Simulation summary

| Compound | Space group | System | Method | Remark | Result |
|---|---|---|---|---|---|
| amorphous InGaZnO_x (In/Ga/Zn molar ratio 3/1/1) | - | In atom (neighbours O at 2.11, 2.15, 2.18, 2.21 and 2.36 Å; H at 1.84 Å; nearest metal Ga at 3.14 Å; 1.84 Å from the defect) at an O vacancy with one H 3.6 Å away (charge -1; as H on metal; the missing O was bonded to 3 In; the metals nearest to the vacant site are Ga at 1.7 Å, In at 1.7 Å, In at 2.3 Å, In at 3.1 Å and In at 3.1 Å) | HSE06 on r²SCAN geometries | such values missed their lab check, which had only other elements; a learned potential made the glass; it may ionize in a larger cell; metals trap two of the electrons, and in HSE06 such forms are almost never as stable as charge +1 | ¹¹⁵In quadrupolar coupling constant C_Q 274 MHz; ηQ 0.83 |
| pristine Pt(111) | - | ordered monolayer of the alcohol C18H38O (R-OH → RO* + ½ H2, R = octadecyl), 1-molecule cell, 3.75 molecules/nm² | rev-vdW-DF2 | not checked against measurements | ΔE_rxn per molecule (vs uncoated surface + gas, negative if favourable) -1.16 eV; area-normalized reaction energy with respect to the uncoated substrate and the vapor (negative values favorable) -4.4 eV/nm²; work function of the surface without the monolayer 5.99 eV |
| gaseous CoCp(CO)(NMe3) | - | name: carbonyl(cyclopentadienyl)(trimethylamine)cobalt | B2GP-PLYP-D3(BJ)//ωB97X-D3(BJ) | not checked against measurements; spin-contaminated | vertical electron detachment energy of the weakly bound anionic fragment complex 1.22 eV |
| O2_ads → 2 O_ads on Ir(111) (preadsorbed Cp, 1.2 nm⁻²) | - | slab cell with a surface area of 1.61 nm² | harmonic transition-state theory on optB88-vdW//rev-vdW-DF2 | the same calculation in rev-vdW-DF2 missed its lab check on clean surfaces' barriers; any barrier to entering the layer is left out | log10(sr) at 300 °C, with sr the reactive sticking coefficient without blocking by the layer 0.0 |
| surface obtained from bare amorphous Al2O3 by removing 2.7 O per nm² and filling the vacated sites with S | - | reaction O(surface) + 1/2 S2(g) → S(surface) + 1/2 O2(g), 1.11 nm² slab cell | r²SCAN+rVV10 | not checked against measurements; a rebuilt layer, which a real surface needn't reach; one patch of a glass that a learned potential made | mean reaction energy between zero coverage and this coverage 1.99 eV |
| Al3Hf | I4/mmm | free-standing 1.17 nm thick (112) film, D022 structure, 5 atomic layers, 300 K, current along [1-10] | DFT-r2SCAN | not checked against measurements | ballistic conductance per unit width for a Fermi level shift of -0.2 eV 5.14 G₀/nm; ballistic conductance per unit width for a Fermi level shift of -0.1 eV 4.69 G₀/nm; ballistic conductance per unit width for a Fermi level shift of +0.1 eV 5.65 G₀/nm; ballistic conductance per unit width for a Fermi level shift of +0.2 eV 5.33 G₀/nm |
| reaction Rh(hfac)(CO)2* → Rh(CO)2* + hfac* on Rh(111) precovered with 11.4 Al per nm² | - | 1.57 nm² cell, hfac: hexafluoroacetylacetonate | rev-vdW-DF2 | this method missed its lab check on clean surfaces' barriers; the layer has a lower arrangement that the search missed; the surface itself rearranges; the search may have missed a lower arrangement of the layer | saddle-point energy with respect to the gaseous reactant -4.83 eV |
| amorphous In-Zn-O with In:Zn = 1:3 | - | Zn atom (bonded to 3 O and 1 H; to 4 O without the defect; 1.84 Å from the defect) at an O vacancy holding one H (charge +1; as H on metal; the missing O was bonded to 2 In and 2 Zn; nearest metals Zn at 1.9 Å, Zn at 2.2 Å, In at 2.4 Å, In at 2.4 Å and Zn at 3.1 Å) | LAK on r²SCAN geometries | such values missed their lab check; a learned potential made the glass; the sign means little, as η is near 1 | ⁶⁷Zn quadrupolar coupling constant C_Q 22.1 MHz |